Simulation summary

compound & space group & system & functional & remark & result \\
\hline
scandium titanium niobium germanide Sc₂TiNbGe₂ & P-4m2, No. 115 & - & DFT-LDA & doubtful: it includes the strain energy of another functional's geometry & formation energy -0.74 eV atom⁻¹ \\
intermetallic Ta₂Re₃W₂ & Cm, No. 8 & - & AM05 & doubtful: it includes the strain energy of another functional's geometry & alloy formation enthalpy from the C2/m parent compounds Ta₂W₅ and Ta₂Re₅ -45.06 meV/atom \\
hafnium zirconium titanium telluride HfZrTiTe₆ & P3m1, No. 156 & neutral Te vacancy (VTe) (site 1 of 6), 36 atoms per supercell & r2SCAN+SOC & - & DOS within ~0.4 eV of EF 0.438 states/eV per atom \\
scandium iron silicide Sc₂Fe₃Si & P6₃/mmc, No. 194 & - & PBEsol+DMFT & - & maximum long-time d-shell magnetic moment in the paramagnetic phase 1.132 μB; largest instantaneous d-shell moment m_inst 2.057 μB \\